Computed values

When cubic BN (F-43m) with Si on 6.25% of the N sites (5.3×10²¹ cm⁻³) (periodic array of neutral dopants, at the undoped r2SCAN lattice, a competing form, site symmetry 3m) is calculated with r2SCAN (remark: not checked against measurements), the excess energy over the preferred structure with the dopant on a site of -43m symmetry is 0.00 eV, the average distance from Si to its nearest neighbors is 1.809 Å, the minimum nearest-neighbour distance of Si is 1.784 Å, the longest Si nearest-neighbor bond length is 1.885 Å, the Si displacement from the substitutional site is 0.04 Å and the spin magnetic moment per dopant atom is 1 μ_B.